Simulation summary

monoclinic ZrO2 (space group P21/c), Cl on O's site next to N on O's site, charge +1, spin 1/2, on the O site with 3 Zr at a mean 2.09 Å and the O site with 3 Zr at a mean 2.09 Å, about C1 symmetry, nucleus: Zr with 5 O at 2.05 to 2.19 Å, 1 N at 2.23 Å and 1 Cl at 2.45 Å, 2.23 Å from the atom with the most spin by HSE (remark: this charge is never the stable one; the isotropic part is numerically unsure by about 3 MHz; the isotropic part lacks core polarization) -> smallest-magnitude principal value of the ⁹¹Zr hyperfine tensor 9.43 MHz, zirconium-91 principal hyperfine coupling (intermediate in magnitude) 9.72 MHz, A(⁹¹Zr) principal value (largest in magnitude) 11.2 MHz
zirconium(IV) silicate (space group I4<sub>1</sub>/amd), oxygen-site nitrogen paired with oxygen-site nitrogen, charge +1, spin 1/2, about C1 symmetry, nucleus: Zr with 7 O at 2.10 to 2.29 Å and 1 N at 2.43 Å, 3.3 Å from the atom with the most spin by HSE (remark: a lower, rearranged state exists; the isotropic part is numerically unsure by about 3 MHz; the isotropic part lacks core polarization) -> smallest-magnitude principal value of the ⁹¹Zr hyperfine tensor -22.6 MHz, zirconium-91 principal hyperfine coupling (intermediate in magnitude) -23.2 MHz, A(⁹¹Zr) principal value (largest in magnitude) -39.8 MHz